compound, symmetry, method, bulk modulus B [GPa]
ScMoRe, Imma, r²SCAN, 202